At the DD-PBE0 on HSE06 geometries level, Cr on Al's site in alpha-Al2O3 (R-3c) (charge -2, spin 5/2, about C3 symmetry, nucleus: Al with 6 O at 1.78 to 2.02 Å, 3.01 Å from the atom with the most spin, mean of 3 alike) shows a quadrupole coupling eQVzz/h of ²⁷Al of -6.19 MHz and a net spin on the atom (in its Voronoi cell) of 0.008 electrons.
According to HSE06 hybrid DFT, Ag incorporated on the Al sublattice in aluminium nitride (AlN) (charge 0, spin 1, about C1 symmetry, nucleus: Al with 4 N at 1.87 to 1.89 Å, 1.87 Å from the atom with the most spin, the lower in axial coupling's size of 2 such) has a quadrupole coupling eQVzz/h of ²⁷Al of -2.72 MHz, a field-gradient asymmetry η of 0.24, a net spin on the atom (in its Voronoi cell) of -0.001 electrons, a net s spin on the atom (in its PAW sphere) of -0.002 electrons, a net p spin on the atom (in its PAW sphere) of -0.003 electrons and a net d spin on the atom (in its PAW sphere) of 0.003 electrons.